* VTlAsO6 [C2]: r²SCAN unsigned on-site spin magnetic moment (V, w/ SOC) 0.74 μ_B